At the r2SCAN level, O-doped GaAlAs2 (P-4m2, 3.12% of As sites substituted, 6.8×10²⁰ cm⁻³) (ordered alloy, periodic neutral dopants, undoped r2SCAN lattice, site symmetry m, no SOC) (remark: not checked against measurements; another form is close in energy, and other methods may prefer it) shows a calculated centre of gravity of the majority-spin impurity band in the band gap above the top of the valence band of 0.84 eV, a calculated E_min − E_VBM for the majority-spin impurity band in the gap of 0.53 eV, a calculated top of the majority-spin in-gap impurity band relative to the VBM of 0.91 eV, an occupation of the spin-up (majority) impurity band in the bandgap of 98 %, a fraction of the majority-spin in-gap impurity band localized on O of 8 % and a weight of the majority-spin in-gap impurity band on the neighbors of O of 41 %.

At the LAK on r2SCAN geometries level, cubic ZnS (F-43m) with a 6.25% Ga fraction on the Zn sublattice (1.6×10²¹ cm⁻³) (neutral dopants in a periodic supercell, undoped r2SCAN lattice parameters, without SOC) (remark: not checked against measurements) shows a calculated centre of gravity of the majority-spin impurity band in the band gap above the top of the valence band of 2.70 eV, a calculated E_min − E_VBM for the majority-spin impurity band in the gap of 2.43 eV, a calculated top of the majority-spin in-gap impurity band relative to the VBM of 2.75 eV, an occupation of the spin-up (majority) impurity band in the bandgap of 100 %, a fraction of the majority-spin in-gap impurity band localized on Ga of 40 % and a weight of the majority-spin in-gap impurity band on the neighbors of Ga of 46 %.